{"compound": "reaction MoH2(EtCp)2* + H* → MoH(EtCp)2* + H2* on Mo(110)", "method": "rev-vdW-DF2", "remark": "this method puts whole depositions too far uphill", "reaction energy with each species adsorbed separately [eV]": 0.78}
{"compound": "reaction Ru(cymene)(tmm)* + O* → Ru(cymene)* + CH2C(CH2)CH2O* on Ru(0001)", "system": "cymene: p-cymene, tmm: trimethylenemethane", "method": "RPBE//rev-vdW-DF2", "remark": "this method puts whole depositions too far uphill", "reaction energy with each species adsorbed separately [eV]": -1.97}
{"compound": "SiO2 (amorphous, low density)", "system": "reaction Si-O + HF → Si-F + H-O of one molecule with one Si-O bond, for one 1.63 Å Si–O bond selected for low product energy, attacked Si coordinated by 4 O, leaving O by 2 Si, Si–O–Si angle 160°", "method": "r2SCAN on r2SCAN+rVV10 geometries", "remark": "the same calculation in r2SCAN+rVV10 missed its lab check on reaction energies; the glass is a bond-switching model", "ΔE_rxn (vs. free molecule + empty glass, negative = favourable) [eV]": -0.82}